When monoclinic CeInCl4 in No. 15 is calculated with r2SCAN+U, the volume is 33.2 Å³ per atom. When rhombohedral K2Ta3WO12 in No. 166 is calculated with r2SCAN, the volume is 15.7 Å³ per atom. When orthorhombic Ba3AgTl2 in No. 65 is calculated with r2SCAN, the volume is 36.9 Å³ per atom. When tetragonal Tm2Cu2In in No. 127 is calculated with r2SCAN, the volume is 20.0 Å³ per atom. When orthorhombic Pd3CuZn2 in No. 65 is calculated with r2SCAN, the volume is 13.6 Å³ per atom. We ran r2SCAN+rVV10 on hexagonal Rb3TeSe in No. 174 and found that its volume is 41.3 Å³ per atom. When Li2TlLaBr6 in R3 is calculated with r2SCAN+rVV10, the volume is 29.3 Å³ per atom. When triclinic Sr2NiIrO6 in No. 1 is calculated with r2SCAN+U, the volume is 12.2 Å³ per atom. When tetragonal Ti2Nb2Ni2C in No. 119 is calculated with r2SCAN, the volume is 13.6 Å³ per atom. When triclinic CsPb2MnCl8 in No. 2 is calculated with r2SCAN+U+rVV10, the volume is 28.6 Å³ per atom. When MgCoSi2O6 orthopyroxene is calculated with r2SCAN+U, the volume is 10.5 Å³ per atom. When tetragonal CoAl3 in No. 136 is calculated with r2SCAN, the volume is 15.0 Å³ per atom. When monoclinic SbOSe in No. 5 is calculated with r2SCAN+rVV10, the volume is 21.2 Å³ per atom. When monoclinic PbMnO3 (lead manganite) in No. 13 is calculated with r2SCAN+U+rVV10, the volume is 14.7 Å³ per atom. When tetragonal C16H40CuN14 in No. 87 is calculated with r2SCAN+rVV10, the volume is 8.7 Å³ per atom. When rhombohedral Mg2ZrSnO6 in No. 146 is calculated with r2SCAN, the volume is 11.3 Å³ per atom.